Simulation summary

crystal; space group; case; method; remark; result
4H-carborundum; P63mc, #186; O_i-C_i associate, most stable configuration of each charge state; DD-r2SCAN; not checked against measurements; "ΔV_rel (q = +1, EF = EV) 18.4 Å^3; defect relaxation volume in charge state +1 at EF = E_CBM 18.9 Å^3; gradient of formation energy against tensile biaxial strain, (001) plane, charge +1, p-type limit (EF at VBM) -290 meV/%; rate of change of the formation energy with uniaxial-stress tensile strain along [100], q = +1, Fermi energy at the valence band edge, lowest value over orientations -164 meV/%; strain coefficient of the formation energy (tension positive) for uniaxial loading along [100] with free lateral relaxation, most positive over orientations, charge +1, Fermi level at EV -19 meV/%"
alpha-Al2O3; R-3c; Y on Al's site, in its lowest form at each charge; HSEsol; not checked against measurements; "defect relaxation volume for q = 0 12.6 Å^3; formation energy sensitivity to equibiaxial tensile strain in the (001) plane for the defect with charge 0, ∂E_form/∂ε -429 meV/%; formation energy change per unit tensile strain under [100] uniaxial stress, defect charge 0 -151 meV/%"
wurtzite gallium mononitride; P63mc, #186; P_N-P_N associate, most stable configuration of each charge state; r²SCAN; not checked against measurements; "ΔV_rel (q = +2, EF = EV) 27.3 Å^3; defect relaxation volume in charge state +2 at EF = E_CBM 38.8 Å^3; gradient of formation energy against tensile biaxial strain, (001) plane, charge +2, p-type limit (EF at VBM) -424 meV/%; rate of change of the formation energy with uniaxial-stress tensile strain along [100], q = +2, Fermi energy at the valence band edge, lowest value over orientations -226 meV/%; strain coefficient of the formation energy (tension positive) for uniaxial loading along [100] with free lateral relaxation, most positive over orientations, charge +2, Fermi level at EV 22 meV/%"
iridium (Ir); Fm-3m, #225; vacancy-trapped oxygen, O adjacent to 3 Ir; r²SCAN; rough, from a coarse k-mesh; V_rel 0.5 Å^3
diamond cubic Si; Fd-3m; interstitial B, in its lowest form at each charge; r²SCAN; -; "ΔV_rel (q = -1, EF = EV) 0.7 Å^3; defect relaxation volume in charge state -1 at EF = E_CBM 3.5 Å^3; minimum dE_f/dε over defect orientations for biaxial tensile strain in the (001) plane, q = -1, EF at the VBM -41 meV/%; upper bound over defect orientations of the formation energy change per unit tensile biaxial strain in the (001) plane, charge -1, Fermi level at VBM 12 meV/%; rate of change of the formation energy with uniaxial-stress tensile strain along [110], q = -1, Fermi energy at the valence band edge, lowest value over orientations -111 meV/%; strain coefficient of the formation energy (tension positive) for uniaxial loading along [110] with free lateral relaxation, most positive over orientations, charge -1, Fermi level at EV 73 meV/%"
ferroelectric orthorhombic hafnium dioxide; -; F_O defect, most stable configuration of each charge state; r²SCAN; not checked against measurements; "ΔV_rel (q = -1, EF = EV) 4.5 Å^3; defect relaxation volume in charge state -1 at EF = E_CBM 2.7 Å^3; gradient of formation energy against tensile biaxial strain, (001) plane, charge -1, p-type limit (EF at VBM) 11 meV/%; rate of change of formation energy with axial tensile strain, stress applied along [100] only, charge -1, electron chemical potential at the valence band maximum 23 meV/%"
beta-gallia; -; Au_Ga defect, most stable configuration of each charge state; DD-r2SCAN; not checked against measurements; "ΔV_rel (q = +1, EF = EV) 5.8 Å^3; defect relaxation volume in charge state +1 at EF = E_CBM 13.0 Å^3"
β-trisilicon tetranitride; P63/m, #176; B_i defect, in the lowest-lying minimum on its diffusion path; r²SCAN; not checked against measurements; "ΔV_rel (q = +1, EF = EV) 6.7 Å^3; defect relaxation volume in charge state +1 at EF = E_CBM 9.0 Å^3"
trinickel silicide (Ni3Si); Pm-3m, #221; O bound to the Si vacancy, O adjacent to 4 Ni; r²SCAN; rough, from a coarse k-mesh; V_rel 2.4 Å^3
diamond-cubic Ge; Fd-3m; interstitial Br, in the lowest form on its migration path; HSE; the same calculation in r2SCAN missed its lab check; "ΔV_rel (q = +1, EF = EV) 31.7 Å^3; defect relaxation volume in charge state +1 at EF = E_CBM 39.8 Å^3"
w-aluminium nitride; -; Va_Al-O_N associate, most stable configuration of each charge state; r²SCAN; "the spin is unsure; not checked against measurements"; "defect relaxation volume for q = 0 1.7 Å^3; formation energy sensitivity to equibiaxial tensile strain in the (001) plane for the defect with charge 0, ∂E_form/∂ε -59 meV/%; lowest slope of formation energy vs. tensile strain among defect orientations, uniaxial stress along [100], charge 0 -38 meV/%; dE_f/dε for uniaxial stress ∥ [100] (ε > 0 in tension, q = 0, max. over orientations) 13 meV/%"
monoclinic zirconium oxide; -; Va_Zr-Ta_Zr associate, in the lowest-lying minimum on its diffusion path; GGA-PBEsol; "a rival form or path lies close; not checked against measurements"; "ΔV_rel (q = -3, EF = EV) 6.0 Å^3; defect relaxation volume in charge state -3 at EF = E_CBM 3.2 Å^3"
zincite (zinc monoxide); -; Al_Zn defect, most stable configuration of each charge state; r²SCAN; not checked against measurements; "ΔV_rel (q = +1, EF = EV) -1.5 Å^3; defect relaxation volume in charge state +1 at EF = E_CBM 0.1 Å^3; gradient of formation energy against tensile biaxial strain, (001) plane, charge +1, p-type limit (EF at VBM) 2 meV/%; rate of change of formation energy with axial tensile strain, stress applied along [100] only, charge +1, electron chemical potential at the valence band maximum 1 meV/%"
Rh; Fm-3m; Ge on Rh's site; r²SCAN; the same calculation in PBEsol missed its lab check; "V_rel 0.3 Å^3; rate of change of formation energy with (111) in-plane biaxial tensile strain -8 meV/%; formation energy change per unit tensile strain under [100] uniaxial stress -2 meV/%"
cobalt monoaluminide (CoAl); Pm-3m, #221; B bound to the Co vacancy, B coordinated by 8 Al and 6 Co; r²SCAN; "run without spin, though r2SCAN would give the crystal moments; rough, from a coarse k-mesh"; V_rel -1.4 Å^3
hafnium zirconate (HfZrO4); Pc, #7; O_i-W_Hf associate, ordered alloy, lowest-energy configuration for each charge state; HSE; not checked against measurements; "defect relaxation volume for q = 0 5.1 Å^3; formation energy sensitivity to equibiaxial tensile strain in the (001) plane for the defect with charge 0, ∂E_form/∂ε -86 meV/%; formation energy change per unit tensile strain under [100] uniaxial stress, defect charge 0 -72 meV/%"